Calculated properties

collision theory for hard spheres 5 Å across predicts that the gas-phase abstraction RhH(PF3)4 + NH2 → Rh(PF3)4 + NH3 (remark: not checked against measurements; no saddle was found, and the real rate may be far lower) has a log10 of an upper bound on the rate constant in cm³ molecule⁻¹ s⁻¹ (100 °C, high-pressure limit) of -9.3, a log10 of an upper bound on the rate constant in cm³ molecule⁻¹ s⁻¹ (200 °C, high-pressure limit) of -9.2, a log10 of an upper bound on the rate constant in cm³ molecule⁻¹ s⁻¹ (300 °C, high-pressure limit) of -9.2 and a log10 of an upper bound on the rate constant in cm³ molecule⁻¹ s⁻¹ (400 °C, high-pressure limit) of -9.1.
collision-limit rate theory on PBE0-D3(BJ)//ωB97X-D3(BJ) predicts that the gas-phase ligand-exchange reaction TiHF$_3$ + AlH$_3$ → TiH$_2$F$_2$ + AlH$_2$F (remark: not checked against measurements; no saddle was found, and the real rate may be far lower; one step's saddle wasn't found in DFT) has a log10 of an upper bound on the rate constant in cm³ molecule⁻¹ s⁻¹ (100 °C, high-pressure limit) of -13.3, a log10 of an upper bound on the rate constant in cm³ molecule⁻¹ s⁻¹ (200 °C, high-pressure limit) of -12.2, a log10 of an upper bound on the rate constant in cm³ molecule⁻¹ s⁻¹ (300 °C, high-pressure limit) of -11.5 and a log10 of an upper bound on the rate constant in cm³ molecule⁻¹ s⁻¹ (400 °C, high-pressure limit) of -11.0.
collision-limit rate theory on r²SCAN-D4//ωB97X-D3(BJ) predicts that the gas-phase proton-transfer reaction ScBr$_3$ + H$_2$O$_2$ → Sc(OOH)Br$_2$ + HBr (remark: the same calculation in ωB97M-V missed its lab check on rates; no saddle was found, and the real rate may be far lower) has a log10 of an upper bound on the rate constant in cm³ molecule⁻¹ s⁻¹ (100 °C, high-pressure limit) of -9.4, a log10 of an upper bound on the rate constant in cm³ molecule⁻¹ s⁻¹ (200 °C, high-pressure limit) of -9.3, a log10 of an upper bound on the rate constant in cm³ molecule⁻¹ s⁻¹ (300 °C, high-pressure limit) of -9.3 and a log10 of an upper bound on the rate constant in cm³ molecule⁻¹ s⁻¹ (400 °C, high-pressure limit) of -9.3.
collision-limit rate theory on CCSD(T)//ωB97X-D3(BJ) predicts that the protonolysis reaction AlCl3(g) + CH3CH2OH(g) → Al(CH3CH2O)Cl2(g) + HCl(g) (remark: the same calculation in ωB97M-V missed its lab check on rates; no saddle was found, and the real rate may be far lower; the pair may be trapped as a complex) has a log10 of an upper bound on the rate constant in cm³ molecule⁻¹ s⁻¹ (100 °C, high-pressure limit) of -11.5, a log10 of an upper bound on the rate constant in cm³ molecule⁻¹ s⁻¹ (200 °C, high-pressure limit) of -11.1, a log10 of an upper bound on the rate constant in cm³ molecule⁻¹ s⁻¹ (300 °C, high-pressure limit) of -10.9 and a log10 of an upper bound on the rate constant in cm³ molecule⁻¹ s⁻¹ (400 °C, high-pressure limit) of -10.8.